## HfCp(NMe2)3 adsorbed on bare RuAl(110), coverage 1.00 per nm², reacted: split into HfC11H22N3 (on Al and Ru) and H (on Ru), 4 Hf-C and 1 C-H bonds opened
rev-vdW-DF2 results
remark: the same calculation in r2SCAN+rVV10 missed its lab check; other products may be lower
reactive adsorption energy from the gas (negative if exothermic): -2.84 eV

## 4H-SiC (P63mc), (V(Si)–F(i)) defect complex, 4H polytype, charge -1, spin 1, on the hexagonal site of Si, about Cs symmetry
DD-PBE0 on HSE06 geometries results
total spin population on the C atoms: 1.81 electrons
total spin population on the F atoms: 0.08 electrons
total spin population on the Si atoms: 0.10 electrons

## adsorbed atomic Ti on Si/Ti-terminated TiSi2(001) (C49 structure), ideal cut
RPBE + transition-state theory with r²SCAN vibrations results
remark: the same calculation in r2SCAN missed its lab check on pure metals' adatoms; its lowest form is Ti on Si's site plus Si adatom; a lower path may exist; uses lower magnetic states in which it wasn't relaxed; this ideal face wouldn't be stable in equilibrium
lg D_defect (D in cm²/s, 300 °C, ⊥ [100]): -23.0
base-10 logarithm of the surface mass-transport coefficient δD in cm³ s⁻¹ across [100] at 100 °C, stoichiometric material: -61.9
base-10 logarithm of the surface mass-transport coefficient δD in cm³ s⁻¹ across [100] at 300 °C, stoichiometric material: -42.7
base-10 logarithm of the surface mass-transport coefficient δD in cm³ s⁻¹ across [100] at 400 °C, stoichiometric material: -37.4

## the reaction SiI3N(C(CH3)(NCH(CH3)2))(CH(CH3)2)* → iPr-amd* + SiI3* on Si-terminated NiSi2(111), iPr-amd: N,N'-diisopropylacetamidinate
RPBE//rev-vdW-DF2 results
remark: a lower, chelated state may have been missed; the reactant is unbound in this method, so this means little
ETS − EIS, with the adsorbed reactant as initial state: 1.74 eV

## CH3NH on Ru(10-15)
optB88-vdW//rev-vdW-DF2 results
remark: the same calculation in rev-vdW-DF2 missed its lab check
E_form (ref. CH4(g), NH3(g), H2(g)): -0.45 eV

## a-Al2O3 with OH coverage of 7.2 nm⁻², S atom (bonded to O of the surface; accepting 2 H bonds from O) of adsorbed atomic S, coverage 0.90 per nm²
r²SCAN ΔSCF on r²SCAN+rVV10 geometries results
remark: not checked against measurements; one small patch, and a learned potential made the glass; the surface is metastable, as it has a lower form; at best metastable, as a reacted form is lower
S 2p3/2 initial-state shift vs. S bound to 2 H in H2S(g): -0.75 eV

## the reaction AlH(N(CH3)2)* → Al(N(CH3)2)* + H* on Mo(110)
optB88-vdW//rev-vdW-DF2 results
remark: the same calculation in rev-vdW-DF2 missed its lab check; a bond is so stretched that an adsorbate may be little more than its pieces
ETS − EIS, with the adsorbed reactant as initial state: 0.02 eV

## wurtzite-structure ZnO with 25% of its cation sites occupied by Cd, (0001) film at +2% biaxial strain, one quasi-random Zn36Cd12O48 cell
DFT-PBEsol results
remark: not checked against measurements
lattice parameter a: 3.387 Å
lattice parameter c: 5.197 Å

## reaction Al(CH3)2* → Al(CH3)* + CH3* on Al/Ni-terminated NiAl(110) precovered with 6.4 CH per nm², 0.94 nm² cell
harmonic transition-state theory on optB88-vdW//rev-vdW-DF2 results
remark: the same calculation in rev-vdW-DF2 missed its lab check on clean surfaces' barriers; the layer has a lower arrangement that the search missed
lg(k_fwd/s⁻¹) at 200 °C: 7.2
lg(k_fwd/s⁻¹) at 300 °C: 8.1
lg(k_fwd/s⁻¹) at 400 °C: 8.7

## hydroxylated monoclinic ZrO2 (-111) surface with a bridging OH density of 4.5 nm⁻², reaction O-H* + Ru(dmbd)(CO)3 → O-Ru(CO)3(dmbd·H)* (Ru(dmbd)(CO)3 = tricarbonyl(2,3-dimethylbutadiene)ruthenium), 1.33 nm² cell
rev-vdW-DF2//r²SCAN+rVV10 results
remark: r2SCAN+rVV10 missed its lab check on barriers; a higher saddle may lie on the way; a lower path may exist
Ea from the adsorbed state: 1.58 eV
apparent barrier (transition state vs. separated reactants): 0.85 eV

## second intermediate in the aqueous cleavage of the Ge-O bond of Ge(OH)3-OGeH3 (a cluster model of GeO2) by H2O2 (keeping its O-O bond), 3 further explicit waters, etchant at 1 mol/L, associative path; at this point: adduct
B3LYP-D4/C-PCM results
internuclear distance of the scissile Ge–O bond to the leaving group: 1.874 Å

## hexagonal Ti (P63/mmc), oxygen atoms inserted at random interstitial positions, 12.0 per 100 lattice sites
DFT-PBEsol results
typical O–O nearest-neighbor distance: 3.20 Å
typical separation of O from its nearest Ti neighbour: 2.04 Å
typical Ti–Ti nearest-neighbor distance: 2.83 Å

## gaseous MoCp2Cl2, 10 Pa in 100 Pa of N2
unimolecular rate theory on ωB97M(2)//PBE0-D3(BJ) results
remark: the same calculation in ωB97M-V missed its lab check on main-group rates; the fastest channel needs a change of spin, so may be far slower; far from the other functionals
lg(k_upper / s⁻¹) at 100 °C, one-step unimolecular decomposition, sum over channels: -20.5
lg(k_upper / s⁻¹) at 200 °C, one-step unimolecular decomposition, sum over channels: -11.5
lg(k_upper / s⁻¹) at 300 °C, one-step unimolecular decomposition, sum over channels: -5.7
lg(k_upper / s⁻¹) at 400 °C, one-step unimolecular decomposition, sum over channels: -1.6
temperature for an upper-limit total one-step unimolecular decomposition rate of 0.01 s⁻¹: 390 °C

## neutral As atom interacting with a neutral Ba atom in vacuum, lowest electronic state found, relative to the separate atoms
scalar-relativistic MP2 results
remark: not checked against measurements; less sure, as one determinant describes the pair poorly
E_int at R = 1.6 Å: 21.28 eV

## cubic In4AsP3 (P-43m), Mo(i), an ordered alloy
r²SCAN+rVV10 results
remark: the spin is unsure; a lower state may be missing
number of singly occupied orbitals in the +4 charge state: 2
number of singly occupied orbitals in the +3 charge state: 3
number of singly occupied orbitals in the +2 charge state: 2
number of singly occupied orbitals in the +1 charge state: 1
number of singly occupied orbitals in the 0 charge state: 4
on-site magnetic moment of Mo in the +4 charge state, integrated over the PAW sphere: 1.53 Bohr magnetons

## h-BN, V(B), at the measured lattice, charge -2, spin 1/2, about Cs symmetry, nucleus: N with 2 B at 1.39 to 1.40 Å, with the most spin, mean of 2 alike
r²SCAN on HSE06 geometries results
remark: in a test radical the isotropic part was over 25% off the all-electron value
¹⁴N isotropic hyperfine coupling constant: 104 MHz
dipolar hyperfine coupling T of ¹⁴N (A∥ = A_iso + 2T): 22.0 MHz

## hexagonal NbB2, (11-20) top surface, current along [0001], single crystal with fully diffuse surfaces
r²SCAN + a Boltzmann size-effect model results
remark: not checked against measurements; its bulk resistivity comes from a calculation that missed its lab check
295 K resistivity of a square nanowire, 5 nm × 5 nm cross-section: 21.9 micro-ohm cm
295 K resistivity of a square nanowire, 10 nm × 10 nm cross-section: 15.5 micro-ohm cm
295 K resistivity of a square nanowire, 20 nm × 20 nm cross-section: 12.3 micro-ohm cm

## cubic Y2O3 (Ia-3), Ge on Y's site, charge -1, on the Y site with 6 O at 2.28 Å, atom: O with 1 Ge at 2.01 Å and 3 Y at 2.26 to 2.33 Å, 2.0 Å from the defect
PBEsol ΔSCF on r²SCAN geometries results
remark: such values missed their lab check
O 1s BE shift vs. pristine crystal: 0.07 eV

## cubic Ge (Fd-3m), perfect dislocation of pure screw character, Burgers vector 1/2⟨110⟩, line along ⟨110⟩, lowest core structure found, dipole array with cores 20 Å apart
DFT-r2SCAN results
remark: not checked against measurements; the cell has little or no gap, so it may not be converged
minimum bond angle at the core: 88 °
upper limit of the bond-angle range at the core: 127 °

## an isolated pair of neutral Rh and Ba atoms, lowest electronic state found, head-on collision, by centre-of-mass energy
scalar-relativistic MP2 results
remark: not checked against measurements
distance of closest approach at 30 eV: 1.435 Å
distance of closest approach at 100 eV: 1.203 Å
distance of closest approach at 300 eV: 0.976 Å

## InMe3 adsorbed on a free monolayer of MoS2, coverage 0.72 per nm², intact
rev-vdW-DF2//r²SCAN+rVV10 results
remark: not checked against measurements
E_ads (negative for stable adsorption): -0.52 eV

## gas-phase DEA channel Si(SiH3) + e⁻ → Si⁻ + SiH3
PBE0-D3(BJ)//ωB97X-D3(BJ) results
remark: not checked against measurements
thermochemical reaction threshold ΔE(0 K): 1.07 eV

## clean (100)-oriented TiN surface, reaction [C2H5O]* + MoF6 → F* + [C2H5O]MoF5 at a full inhibitor layer of ethanol (bound by EtOH → C2H5O* + ½ H2; 6.7 per nm²), 1.78 nm² cell
rev-vdW-DF2//r²SCAN+rVV10 results
remark: not checked against measurements; other bonds change too
adsorbed-product state energy with respect to the isolated reactants: -0.71 eV
reaction energy from the separated reactants to the separated products: -0.21 eV

## amorphous In-Ga-Zn oxide (In:Ga:Zn = 2:1:2), Zn atom (bonded to 4 O at 1.90 to 2.12 Å), defect-free, quenched sample 4
DFT-r2SCAN results
remark: such values missed their lab check; a learned potential made the glass
⁶⁷Zn quadrupole coupling C_Q (eQV_zz/h): 22.0 MHz
asymmetry parameter η of the electric field gradient tensor: 0.35

## bare Ru(0001) vs. methylated a-SiO2 as a SiOCH model (2.8 nm⁻² Si-CH3, 1.4 nm⁻² OH), initial uptake of (1,3-cyclohexadiene)(p-cymene)ruthenium after the inhibitor bis(dimethylamino)dimethylsilane (100 Pa; a full layer wherever it stays), precursor at 10 Pa
transition-state theory on optB88-vdW//r²SCAN+rVV10 (no better than guessing on published processes) results
remark: r2SCAN+rVV10 missed its lab check on sticking probabilities; first steps on ideal surfaces, not a film's selectivity; one patch of a glass that a learned potential made; the limits are for a further step that takes 1 s or no time; the slab may have a lower form; this approach missed its lab check on selectivity; uptake on Ru(0001) may be too high; uptake on SiOCH is rough
lower bound on log10(r_uptake on Ru(0001) / r_uptake on SiOCH) at 150 °C: -5.7
lower bound on log10(r_uptake on Ru(0001) / r_uptake on SiOCH) at 250 °C: -4.6
lower bound on log10(r_uptake on Ru(0001) / r_uptake on SiOCH) at 350 °C: -3.7
upper bound on log10 of the uptake-rate ratio, Ru(0001) to SiOCH, at 150 °C: -3.9
upper bound on log10 of the uptake-rate ratio, Ru(0001) to SiOCH, at 250 °C: -3.0
upper bound on log10 of the uptake-rate ratio, Ru(0001) to SiOCH, at 350 °C: -1.3

## MgCp2 adsorbed on θ-TaN(0001), with a full layer of NH in the places of the next N, coverage 1.12 per nm², intact
rev-vdW-DF2 results
remark: not checked against measurements; an idealized termination
E_ads (negative for stable adsorption): -0.48 eV

## the gas-phase reaction Cu(iPr-amd)2 + H2O → Cu(OH)(iPr-amd) + HiPr-amd, iPr-amd: N,N'-diisopropylacetamidinato
ωB97M(2)//ωB97M-V results
remark: not checked against measurements; the saddle lies below the separated products; the reactants first form a complex; the barrier from the reactants' complex may be much higher
one-step activation enthalpy at 298 K relative to the separated reactants: -32.3 kJ mol⁻¹

## neutral Fe atom interacting with a neutral Mo atom in vacuum, lowest electronic state found, head-on collision, by centre-of-mass energy
scalar-relativistic PBE0 results
remark: not checked against measurements
distance of closest approach at 1 eV: 1.783 Å
distance of closest approach at 3 eV: 1.568 Å
distance of closest approach at 10 eV: 1.390 Å
distance of closest approach at 30 eV: 1.213 Å
distance of closest approach at 100 eV: 0.995 Å
distance of closest approach at 300 eV: 0.795 Å

## 1H-WS2 monolayer, free-standing, with one top-side S point vacancy and one Ti atom
HSE06+rVV10 on r²SCAN+rVV10 geometries results
remark: the same calculation in r2SCAN+rVV10 missed its lab check
binding energy at the most stable site, relative to the free atom (positive = bound): 4.75 eV
transition-state energy relative to the isolated atom, for passage through the sheet: 0.45 eV
lowest-energy-site energy with respect to an adatom on the pristine monolayer: -3.10 eV
ΔETS for passing through the sheet (ref. adatom on pristine sheet): 2.10 eV

## self-supporting (110)-cut sheet of orthorhombic HfO2 (polar space group Pmn2_1, No. 31) made up of 5 layers of cations, indexed on a 3.4 × 5.1 × 3.8 Å cell, with 4 H2O taken up on each face per 47 Å² cell
PBEsol on r²SCAN+rVV10 geometries results
remark: the same calculation in r2SCAN+rVV10 missed its lab check
surface energy σ (mean of both faces, relative to the crystal and free H2O at 0 K): -0.5 J m-2
adsorption energy per H2O relative to the bare film (negative if favorable): -1.302 eV

## orthorhombic CaPtCd (Pnma), r2SCAN structure, axes b < a < c
PBEsol + Boltzmann transport with a constant mean free path results
remark: the same calculation in r2SCAN missed its lab check
ordinary Hall effect (OHE) coefficient in a weak a-axis magnetic field at 295 K (negative for electrons): 0.380 ×10⁻¹⁰ m³/C
initial slope dρ_H/dB of the ordinary Hall resistivity for B ∥ b at 295 K (negative if electron-like): -3.23 ×10⁻¹⁰ m³/C
low-field ordinary RH (295 K, H ∥ c): -1.56 ×10⁻¹⁰ m³/C
directional mean of the ordinary Hall coefficient for ωcτ ≪ 1 at 295 K (RH < 0 for electrons): -1.47 ×10⁻¹⁰ m³/C

## adsorbed NO on the Ru/Si-terminated (110) surface of CsCl-type RuSi, 0.97 nm² cell
RPBE//rev-vdW-DF2 results
remark: not checked against measurements; at best metastable in rev-vdW-DF2; a forced packing, past saturation
mean adsorption energy (per adsorbate, negative for favorable adsorption) at a surface density of 16.5 nm⁻²: 0.17 eV